r2SCAN+U+rVV10 predicts that CsCrI3 (space group Pbcn) has a mean Bader charge (Cs) of 0.84 e, a mean Bader charge (Cr) of 1.12 e and a mean Bader charge (I) of -0.65 e. DFT (r2SCAN) gives hexagonal Zn2Ti3O8 (space group P6_3mc, No. 186) a mean Bader charge (Zn) of 1.40 e, a mean Bader charge (Ti) of 2.32 e and a mean Bader charge (O) of -1.22 e.